First-principles data

Within HSE06 ΔSCF on r2SCAN+rVV10 geometries, a C atom (bonded to 3 H and C) of intact adsorbed EtSH on adsorbate-free (100) surface of Si₀.₅Ge₀.₅ with p(2×2)-ordered tilted dimers (surface coverage 0.82 nm⁻²) (remark: its lab check passed, but had no case like this; one random arrangement of the alloy) is found to have a core-level C 1s binding energy (from the vacuum level of the adsorbate-free surface, calibrated to one measured line) of 290.41 eV.
Within r2SCAN+rVV10, Ge(111), H-capped at every top Ge atom, with F in place of 4.8 H per nm² (in-plane supercell area: 1.25 nm2) is found to have a mean Bader charge (added F bonded to 1 Ge) of -0.70 e and a mean F-Ge bond length (added F bonded to 1 Ge) of 1.748 Å.